DFT results

Crystal, Symmetry, Functional, Remark, ΔE_mix vs. Pm-3m Au3Cu and Pm-3m Hg3Cu [meV atom⁻¹]
tetragonal HgAu5Cu2, No. 139, DFT-HSE06, doubtful: the cell and its end members may not have kept one structure, -20.28